The ligand transfer F* + SiHCl(CH3)2 → Cl* + SiHF(CH3)2, which hands Cl to a top Zr atom (originally bonded to 5 F and 3 O) on fluorinated m-ZrO<sub>2</sub>(-111) with 18.0 F/nm² (1.33 nm² cell) was studied in r²SCAN+rVV10 (remark: the ligand ends on another atom; the starting site has a lower form; the surface is metastable, as it has a lower form), where its zero-point energy correction to the reaction energy, from separated reactants to separated products equals 0.00 eV. Within PBE0-D3(BJ)/SMD//B3LYP-D4, the scission of the Si-N bond of Si(NH<sub>2</sub>)F<sub>2</sub>-N(SiH<sub>3</sub>)<sub>2</sub> (a Si3N4 model cluster) by OH⁻ in aqueous solution (3 further explicit waters, etchant at 1 mol/L, an alternative to the lowest path found, associative path) (remark: this method missed its lab check; ωB97M-V's Si-N barriers are far below those from measured etch rates) is found to have a maximum Gibbs energy rise from the reactants or any minimum to a later transition state at 25 °C of 66.2 kJ/mol. Within DFT (LDA), aluminum and niobium co-doped tetragonal-phase HfO<sub>2</sub> (P42/nmc), at 3.12% and 3.12% of cation sites, respectively (stress-free, one quasi-random Hf30AlNbO64 cell) (remark: the same calculation in r2SCAN+rVV10 missed its lab check) is found to have an energy relative to the polar o-phase (Pca2_1) of 48.4 meV per formula unit. An ordered monolayer of the carboxylic acid C12H24O2 (R-COOH → RCOO* + ½ H2, R = undecyl) on clean molybdenum (110) surface (3.58 molecules per nm², 1 per cell) was studied in rev-vdW-DF2 (remark: not checked against measurements; a carboxylate has bent over, and binds through its carbon too), where its average reaction energy per adsorbate (uncoated surface and gas as reference, negative = favourable) equals -3.24 eV and its SAM formation energy per area vs the unfunctionalized surface and gas-phase precursor (favorable when negative) equals -11.6 eV/nm². the reactant complex of the gas-phase ligand exchange SnCl4 + Al(C2H5)3 → Sn(C2H5)Cl3 + Al(C2H5)2Cl (singlet) was studied in ωB97X-D3(BJ), where its separation of the aluminum and chlorine atoms between which the reaction forms a bond equals 2.68 angstrom and its bond order (Mayer) of the Al–Cl bond formed on going from reactants to products equals 0.22. the gas-phase reaction BH2(OEt) → BH2 + OEt was studied in a collision-limit estimate on PBE0-D3(BJ) (remark: not checked against measurements), where its upper-bound log10 k(p→∞) at 200 °C, with k in s⁻¹ equals -43.4, its upper-bound log10 k(p→∞) at 300 °C, with k in s⁻¹ equals -32.5 and its upper-bound log10 k(p→∞) at 400 °C, with k in s⁻¹ equals -24.8. Within DD-PBE0 on HSE06 geometries, an iron dopant on a hafnium site in monoclinic HfO<sub>2</sub> (charge 0, spin 2, about C1 symmetry, nucleus: O with 1 Fe at 1.82 Å and 2 Hf at 2.13 to 2.17 Å, 1.82 Å from the atom with the most spin) (remark: the ground state is unsure) is found to have a Fermi contact hyperfine coupling a<sub>iso</sub> of ¹⁷O of -6.27 MHz, a uniaxial hyperfine constant b of the oxygen-17 nucleus (A∥ = a + 2b) of 4.20 MHz, a nuclear quadrupole coupling constant of ¹⁷O of -5.98 MHz and a spin density integrated over the atom's Voronoi cell of 0.064 electrons. Within ωB97M-V//r²SCAN+rVV10, the reaction Ru(C6H6)(chd·H)* + H2 → RuH(C6H6)* + chd·H2 on amorphous SiO2 with 4.1 OH per nm², carrying the product of O-H* + Ru(C6H6)(chd) → O-Ru(C6H6)(chd·H)* (1.45 nm² cell) (remark: not checked against measurements; a lower path may exist; one patch of a glass that a learned potential made; the precursor's own reaction is doubtful; the reference surface relaxed to a lower form; the slab has a lower form) is found to have a transition-state energy relative to the adsorbed state of 1.26 eV and an energy of the transition state with respect to the separated reactants of 1.15 eV. The initial uptake of MoCl5 after the inhibitor butylphosphonic acid (100 Pa; a full layer wherever it stays) on Mo(110) (clean) vs. a-HfO<sub>2</sub> (6.7 OH nm⁻²) (precursor at 10 Pa) was studied in transition-state theory on rev-vdW-DF2//r²SCAN+rVV10 (no better than guessing on published processes) (remark: this method missed its lab check on sticking probabilities; first steps on ideal surfaces, not a film's selectivity; one patch of a glass that a learned potential made; this approach missed its lab check on selectivity; uptake on HfO2 may be too high), where its decadic logarithm of the uptake rate ratio r(Mo(110))/r(HfO<sub>2</sub>) at 250 °C equals -33.5. Within hybrid DFT (HSE06), an Al(N)3 dangling-bond defect near the interfaces of Si<sub>3</sub>N<sub>4</sub> with the polar faces of Al<sub>0.25</sub>Ga<sub>0.75</sub>N (0.7 Å into the Al0.25Ga0.75N from interface 1, the metal face, (0001), of Al0.25Ga0.75N against Si3N4) (remark: one site in one model; this method failed its lab check on Si and SiC) is found to have a thermodynamic charge-state transition energy (+1/0) from the valence band top of Al<sub>0.25</sub>Ga<sub>0.75</sub>N of 3.20 eV, a thermodynamic transition level (+1/0), energy below the conduction band edge of Al<sub>0.25</sub>Ga<sub>0.75</sub>N of 0.52 eV, a defect level (+1/0) above E<sub>V</sub> of a-Si<sub>3</sub>N<sub>4</sub> of 2.46 eV and a (+1/0) charge transition level below the CBM of amorphous Si<sub>3</sub>N<sub>4</sub> of 1.99 eV. The iridium interstitial in wurtzite GaN (net spin 1 μB at charge +2 and 0 μB at charge +1) was studied in DD-r²SCAN (remark: one charge is never the lowest (negative U); such values missed their lab check), where its vertical emission energy for radiative capture of an electron by the defect in charge state +2 equals 1.86 eV, its vertical excitation energy from the defect level to the CBM, initial charge state +1 equals 3.09 eV, its vertical photoluminescence energy for hole capture at charge +1 equals 0.60 eV and its vertical valence-band-to-defect transition energy, initial charge +2 equals 1.83 eV. Within hybrid DFT (HSE06), interstitial O near the interface of amorphous Al2O3 on amorphous InGa3Zn2O8 (0.9 Å into the amorphous InGa3Zn2O8 from interface 2, bonded to 1 Al + 1 In + 1 O at charge +2, bonded to 1 Ga + 1 In + 1 Zn at charge -2) (remark: one site in one model; the defect moves or rebonds away from this site; its depth differs with its charge; this method missed its lab check) is found to have a one third of the trace of the 17O hyperfine tensor A, atom with the most spin, charge state -1 of -54.9 MHz.